Formula, Symmetry, System, Theory, Applied uniaxial stress (σ > 0 for tension) [GPa]
Cd5ZnSSe5, Pm, "+3.6% uniaxial strain along [010], other dimensions held", PBE, 2.397